Simulation summary

compound & system & theory & remark & nuclear quadrupole coupling constant C_Q of ¹⁷O [MHz] & EFG asymmetry parameter η \\
\hline
InGaZnO$_{4}$ in the amorphous state & O atom (bonded to 1 In, 1 Ga and 2 Zn; 3.50 Å from the defect) at an O vacancy holding one H (charge -1; as H on metal; the missing O was bonded to 1 Ga and 3 Zn; nearest metals Zn at 1.8 Å, Zn at 1.9 Å, Zn at 2.0 Å, Ga at 3.0 Å and In at 3.3 Å) & r²SCAN & such values missed their lab check; a learned potential made the glass; it may ionize in a larger cell; metals trap two of the electrons, and in HSE06 such forms are almost never as stable as charge +1 & -2.27 & 0.86 \\